## Si(001)-(2×1):Cl at an in-plane strain of +3.0%, reaction H2(g) + Cl* → H* + HCl(g) (exchange with a surface group; the two bonds swap partners) at a surface Si atom, 2.51 nm² cell
transition-state theory on r2SCAN+rVV10 results
remark: not checked against measurements
log₁₀ of the rate of crossing the barrier from the gas, per free site, in s⁻¹, at p = 1 Torr and T = 400 °C: -9.9
log₁₀ of the rate of crossing the barrier from the gas, per free site, in s⁻¹, at p = 1 Torr and T = 600 °C: -6.6
log₁₀ of the rate of crossing the barrier from the gas, per free site, in s⁻¹, at p = 1 Torr and T = 800 °C: -4.6
log₁₀ of the rate of crossing the barrier from the gas, per free site, in s⁻¹, at p = 1 Torr and T = 1000 °C: -3.1